With r2SCAN ΔSCF, we obtain for an yttrium–yttrium defect pair (YSn–YSn) in α-tin monoxide (P4/nmm) (charge 0, atom: Y with 5 O at 2.17 to 2.28 Å, part of the defect) (remark: such values missed their lab check, which had only other elements) an initial-state part of the Y 3d shift (relative to Y on Sn's site at charge +1) of -0.84 eV.